| Crystal | Space group | Method | Result |
|---|---|---|---|
| BaMgAu2Sn | I-4m2, #119 | DFT-r2SCAN | shear elastic modulus 21.4 GPa; E-modulus 57.5 GPa; Poisson ratio 0.34; mass density 8.76 g/cm3; inverse volume compressibility 61.1 GPa; universal elastic anisotropy (AU) 0.71 |
| Ba2CaCuFe2F14 | C2/c | r2SCAN+U | volume magnetization μ0M 0.38 T |
| RbLiZnBr4 | P21/m, #11 | r2SCAN with spin–orbit coupling | VB spin splitting 0.00 meV; k-linear spin-splitting coefficient of the valence band 0.00 eV Å; CB spin splitting 0.00 meV; SOC-induced spin-splitting parameter α (conduction band) 0.00 eV Å |
| Na2LiVBr6 | R3, #146 | DFT-HSE06 | theoretical direct gap Eg^dir 2.62 eV |